Computed values

Compound & Symmetry & System & experiment & Functional & Electron affinity [eV] \\
\hline
orthorhombic ZrGeO₄(010) slab & No. 65 & slab thickness = 10.1 Å & - & HSE06@PBE & 5.8 \\
orthorhombic Ag₃PS₄(100) slab & No. 31 & slab thickness = 3.8 Å & - & HSE06@PBE & 3.1 \\
cubic MgO(110) slab & No. 216 & slab thickness = 11.2 Å & MgO (Fm-3m): electron affinity = 0.85 eV & GGA-PBE & 2.5 \\
delafossite LaCuO₂(101̄0) slab & - & slab thickness = 6.7 Å & - & r2SCAN+D4 & 3.5 \\